Within VASP (PBE), 100 nm of Ge with 1×10²⁰ cm⁻³ P on 1×10¹⁷ cm⁻³ Ga, after 55 s at 680 °C is found to have a surface concentration of electrically active dopant of 6.61 10¹⁹ cm⁻³. the junction formed from 20 nm of Si containing 4×10²⁰ As atoms/cm³ over 1×10¹⁸ In atoms/cm³ by a drive-in of 0.12 s at 1150 °C with the interstitial density multiplied by 3 was studied in r2SCAN solubility by mass action in a pair-diffusion simulation, where its surface concentration of electrically active dopant equals 16.5 10¹⁹ cm⁻³. Within VASP (LDA), a surface layer doped with arsenic (5×10¹⁹ cm⁻³, initially 30 nm deep) in germanium with 1×10¹⁷ cm⁻³ background indium after 0.004 s of diffusion at 700 °C is found to have a surface concentration of electrically active dopant of 3.37 10¹⁹ cm⁻³. 60 nm of Ge with 2×10¹⁹ cm⁻³ Ga on 1×10¹⁶ cm⁻³ As, after 0.15 s at 750 °C was studied in VASP (LDA), where its surface concentration of electrically active dopant equals 2.00 10¹⁹ cm⁻³. Within r2SCAN solubility by mass action in a pair-diffusion simulation, 32 nm of Si with 6×10²⁰ cm⁻³ P on 3×10¹⁷ cm⁻³ B, after 0.005 s at 1220 °C is found to have a surface concentration of electrically active dopant of 30.6 10¹⁹ cm⁻³.